Simulation summary

[GGA-PBEsol] rhombohedral Ca₃CoRhO₆ (R3̄c): maximum local spin moment = 2.698 Bohr magnetons [lab value: ordered moment = 3.7 μB (for Co, along c, ordered trigonal prismatic Co site, neutron diffraction)]